Calculated properties

At the r2SCAN+rVV10 level, MoSnN$_2$ (space group P2$_1$/m) shows a net magnetic moment μ of 0.00 μB per atom.
At the DFT-r2SCAN level, CrNb$_3$Sb$_8$ (space group Pm) shows a net magnetic moment μ of 0.00 μB per atom.
At the r2SCAN+U+rVV10 level, Nb2VO7 (space group C2) shows a net magnetic moment μ of 0.00 μB per atom.
According to DFT-r2SCAN, BaTi5GaN2 (space group Cmcm) (remark: the magnetic order is undecided) has a net magnetic moment μ of 0.01 μB per atom.
At the DFT-HSE06 level, CsCoFeO4 (space group Pna21) shows a net magnetic moment μ of 0.00 μB per atom.
At the DFT-r2SCAN level, Ga$_3$Cr$_4$V$_2$N$_3$ (space group Cmcm) shows a net magnetic moment μ of 0.00 μB per atom.
According to r2SCAN+rVV10, Mn$_2$Be$_2$Zn$_9$As$_2$Te$_{10}$ (space group P$\bar{4}$m2) has a net magnetic moment μ of 0.00 μB per atom.
According to r2SCAN+rVV10, WSn$_2$O$_4$ (space group Pbcn) has a net magnetic moment μ of 0.00 μB per atom.
According to DFT-r2SCAN, Co$_{13}$Mo$_{16}$Si$_{19}$ (space group Amm2) has a net magnetic moment μ of 0.00 μB per atom.
At the DFT-r2SCAN level, BeLi$_4$SiO$_2$N$_2$ (space group Pmmn) shows a net magnetic moment μ of 0.00 μB per atom.
According to r2SCANh, TiZrAg$_2$N$_2$S$_2$ (space group Pm) has a net magnetic moment μ of 0.00 μB per atom.
At the r2SCAN+U level, TiEuPrO$_4$ (space group P$\bar{1}$) (remark: 4f moments left out) shows a net magnetic moment μ of 0.00 μB per atom.
According to DFT-r2SCAN, Zn$_2$PN$_3$ (space group Imm2) has a net magnetic moment μ of 0.00 μB per atom.
According to r2SCAN+rVV10, VRhS$_4$ (space group P4$_1$) has a net magnetic moment μ of 0.00 μB per atom.
According to DFT-r2SCAN, V2Mn4Si5 (space group Ibam) has a net magnetic moment μ of 0.00 μB per atom.
According to DFT-r2SCAN, RuZn$_3$O$_5$ (space group Pmm2) has a net magnetic moment μ of 0.00 μB per atom.
According to r2SCAN+rVV10, Al$_2$PdFe (space group Fm$\bar{3}$m) has a net magnetic moment μ of 0.00 μB per atom.
At the r2SCAN+rVV10 level, Pb$_2$F$_3$ (space group Im$\bar{3}$m) (remark: the magnetic order is undecided) shows a net magnetic moment μ of 0.04 μB per atom.
According to r2SCAN+U+rVV10, CuFeC$_2$O$_6$ (space group P2$_1$) has a net magnetic moment μ of 0.00 μB per atom.
At the DFT-r2SCAN level, HfGd$_2$O$_5$ (space group Cmcm) shows a net magnetic moment μ of 0.00 μB per atom.
At the DFT-r2SCAN level, Cu2RuO5 (space group P1) shows a net magnetic moment μ of 0.12 μB per atom.
According to DFT-r2SCAN, Rh$_2$BaGe$_2$As$_4$ (space group P2$_1$/c) has a net magnetic moment μ of 0.00 μB per atom.
According to DFT-r2SCAN, AlMn$_2$Si (space group I4/mmm) has a net magnetic moment μ of 0.00 μB per atom.
According to r2SCAN+rVV10, SnGeO (space group P2$_1$/m) has a net magnetic moment μ of 0.00 μB per atom.
According to r2SCAN+rVV10, VCu2Bi (space group Pmm2) (remark: the magnetic order is undecided) has a net magnetic moment μ of 0.01 μB per atom.
At the r2SCAN+rVV10 level, Mo$_2$HfO$_6$ (space group P2$_1$/c) shows a net magnetic moment μ of 0.00 μB per atom.
According to r2SCAN+rVV10, PtSb2S4 (space group C2/m) has a net magnetic moment μ of 0.00 μB per atom.
At the DFT-r2SCAN level, Li2Cu2O3 (space group Pnnm) shows a net magnetic moment μ of 0.00 μB per atom.
At the DFT-r2SCAN level, CrAg$_2$CO$_2$F$_6$ (space group P$\bar{1}$) (remark: the magnetic order is undecided) shows a net magnetic moment μ of 0.17 μB per atom.
According to DFT-r2SCAN, Nb$_5$B$_3$ (space group P$\bar{1}$) has a net magnetic moment μ of 0.00 μB per atom.
According to r2SCAN+U+rVV10, TiF4 (space group P63/m) has a net magnetic moment μ of 0.00 μB per atom.
According to DFT-r2SCAN, AgCrGe$_2$ (space group C2/m) (remark: the magnetic order is undecided) has a net magnetic moment μ of 0.00 μB per atom.